{"compound": "Sr2ZrSnO6", "space_group": "Fm-3m", "method": "HSEsol", "calculated band gap [eV]": 5.73}
{"compound": "Pb2BiNbO6", "space_group": "P4/mmm", "method": "SevenNet-0 (machine-learned potential)", "V/N [Å³/atom]": 15.8}
{"compound": "Li2GeMoO6", "space_group": "#148", "system": "pressurized to 2 GPa", "method": "DFT (r2SCAN)", "volumetric change [%]": -1.105}
{"compound": "ordered MoTaSe1.5Te2.5", "system": "2D sheet, with the lattice vectors of Mo2V2Se3Te5", "method": "PBE+D3(BJ)", "mean distance to the closest neighbouring atom [Å]": 2.682, "thickness between the outermost atoms [Å]": 10.92, "average nearest-neighbor distance at the 8-coordinate Ta site [Å]": 2.777}